| Formula | System | Functional | Remark | O 1s BE shift (initial state only) vs. mean O BE of the defect-free film [eV] | Initial-state oxygen 1s core-electron binding energy minus that of the same atom without the defect [eV] |
|---|---|---|---|---|---|
| amorphous In-Ga-Zn-O (In:Ga:Zn = 4:1:1) | O atom (bonded to 1 In and 2 Ga; 2.88 Å from the defect) at an O vacancy (charge 0; the missing O was bonded to 2 In and 1 Ga; nearest metals Ga at 1.6 Å, In at 1.8 Å, In at 2.5 Å, In at 3.3 Å and In at 3.5 Å) | DFT-r2SCAN | not checked against measurements; a learned potential made the glass; with the core hole its sign may differ | 0.04 | -0.03 |
| amorphous In-Ga-Zn oxide (In:Ga:Zn = 10:1:1) | O atom (bonded to 2 In and 1 Ga; 2.74 Å from the defect) at two interstitial H from a split H2 (charge 0; as one H on metal and a hydroxyl; the metals nearest to either H are In at 1.9 Å, In at 2.0 Å, In at 2.5 Å, In at 2.6 Å and In at 2.7 Å) | DFT-r2SCAN | not checked against measurements; a learned potential made the glass; with the core hole its sign may differ | 0.17 | -0.12 |